Simulation summary

MgIn2SnAs4 (I-42m), at 600 K by r²SCAN+rVV10 => median free path of the heat carriers 130 nm, median group velocity of heat-carrying phonons 2.1 km/s, median lifetime of heat-carrying phonons 51 ps
triclinic ZnNiP<sub>2</sub>O<sub>7</sub> (P-1), absolute temperature 300 K by r²SCAN+U => median free path of the heat carriers 32 nm, median group velocity of heat-carrying phonons 3.5 km/s, median lifetime of heat-carrying phonons 7.7 ps
α-Si3N4 (P31c), at 300 K by r2SCAN => median free path of the heat carriers 660 nm, median group velocity of heat-carrying phonons 6.3 km/s, median lifetime of heat-carrying phonons 92 ps
MnP2O8 (C2/c), at 300 K by r²SCAN+U => median free path of the heat carriers 39 nm, median group velocity of heat-carrying phonons 3.5 km/s, median lifetime of heat-carrying phonons 10 ps
M'-YTaO<sub>4</sub>, absolute temperature 300 K by r2SCAN => median free path of the heat carriers 23 nm, median group velocity of heat-carrying phonons 2.9 km/s, median lifetime of heat-carrying phonons 7.3 ps
monoclinic Tb<sub>4</sub>N<sub>2</sub>Se<sub>3</sub> (C2/m), absolute temperature 300 K by r2SCAN => median free path of the heat carriers 35 nm, median group velocity of heat-carrying phonons 2.1 km/s, median lifetime of heat-carrying phonons 16 ps
tetragonal CuGaSnSe<sub>4</sub> (I-4), absolute temperature 300 K by r²SCAN+rVV10 => median free path of the heat carriers 82 nm, median group velocity of heat-carrying phonons 1.9 km/s, median lifetime of heat-carrying phonons 40 ps
tetragonal CoGaTeO<sub>6</sub> (P4<sub>2</sub>nm), absolute temperature 300 K by r²SCAN+U => median free path of the heat carriers 110 nm, median group velocity of heat-carrying phonons 4.3 km/s, median lifetime of heat-carrying phonons 20 ps
Ba2CoF6 (Cmce), at 300 K by r²SCAN+U => median free path of the heat carriers 16 nm, median group velocity of heat-carrying phonons 2.2 km/s, median lifetime of heat-carrying phonons 5.5 ps
tetragonal BaAl<sub>2</sub>Te<sub>4</sub> (P4/nbm), absolute temperature 600 K by r²SCAN+rVV10 => median free path of the heat carriers 15 nm, median group velocity of heat-carrying phonons 1.6 km/s, median lifetime of heat-carrying phonons 8.4 ps
tetragonal Ag<sub>2</sub>ZnSnS<sub>4</sub> (I-42m), absolute temperature 300 K by r2SCAN => median free path of the heat carriers 7.6 nm, median group velocity of heat-carrying phonons 1.8 km/s, median lifetime of heat-carrying phonons 4.0 ps
3C-SiC (F-43m), absolute temperature 600 K by r2SCAN => median free path of the heat carriers 130 nm, median group velocity of heat-carrying phonons 7.0 km/s, median lifetime of heat-carrying phonons 19 ps
orthorhombic Cs<sub>2</sub>BeCrS<sub>4</sub> (Fddd), absolute temperature 300 K by r²SCAN+rVV10 => median free path of the heat carriers 8.2 nm, median group velocity of heat-carrying phonons 1.9 km/s, median lifetime of heat-carrying phonons 5.2 ps
MgAl2O4 spinel (Fd-3m), at 300 K by r2SCAN => median free path of the heat carriers 87 nm, median group velocity of heat-carrying phonons 5.8 km/s, median lifetime of heat-carrying phonons 13 ps
monoclinic NaYSiS<sub>4</sub> (P2<sub>1</sub>), absolute temperature 300 K by r2SCAN => median free path of the heat carriers 8.8 nm, median group velocity of heat-carrying phonons 2.3 km/s, median lifetime of heat-carrying phonons 3.0 ps
orthorhombic AgInS<sub>2</sub> (Pna2<sub>1</sub>), absolute temperature 300 K by r2SCAN => median free path of the heat carriers 31 nm, median group velocity of heat-carrying phonons 1.5 km/s, median lifetime of heat-carrying phonons 20 ps
marcasite-type OsTe<sub>2</sub>, absolute temperature 600 K by r2SCAN => median free path of the heat carriers 41 nm, median group velocity of heat-carrying phonons 2.4 km/s, median lifetime of heat-carrying phonons 18 ps
monoclinic Mn<sub>2</sub>TeS<sub>6</sub> (C2/m), absolute temperature 600 K by r²SCAN+rVV10 => median free path of the heat carriers 24 nm, median group velocity of heat-carrying phonons 3.1 km/s, median lifetime of heat-carrying phonons 7.3 ps
monoclinic Y<sub>2</sub>NiCoO<sub>6</sub> (P2<sub>1</sub>/c), absolute temperature 600 K by r²SCAN+U => median free path of the heat carriers 14 nm, median group velocity of heat-carrying phonons 3.5 km/s, median lifetime of heat-carrying phonons 3.8 ps
Sr2Pd2In (C2/c), at 300 K by r2SCAN => median free path of the heat carriers 15 nm, median group velocity of heat-carrying phonons 1.7 km/s, median lifetime of heat-carrying phonons 7.8 ps
ZrAs2O7 (C2/c), at 300 K by r2SCAN => median free path of the heat carriers 33 nm, median group velocity of heat-carrying phonons 2.7 km/s, median lifetime of heat-carrying phonons 11 ps
tetragonal EuBi<sub>2</sub>O<sub>4</sub>I (P4/mmm), absolute temperature 600 K by r2SCAN => median free path of the heat carriers 7.4 nm, median group velocity of heat-carrying phonons 2.0 km/s, median lifetime of heat-carrying phonons 4.5 ps
monoclinic Cs<sub>2</sub>K<sub>2</sub>RuO<sub>4</sub> (C2/m), absolute temperature 300 K by r2SCAN => median free path of the heat carriers 15 nm, median group velocity of heat-carrying phonons 1.9 km/s, median lifetime of heat-carrying phonons 7.0 ps
CaMg2F6 (C2/m), at 300 K by r2SCAN => median free path of the heat carriers 18 nm, median group velocity of heat-carrying phonons 3.1 km/s, median lifetime of heat-carrying phonons 5.1 ps